According to LDA against the same mixture, cubic Na2O3Sn2 (space group I2_13, no. 199) (compare: mixture) has a formation energy with respect to competing phases (LDA) of 123 meV per atom.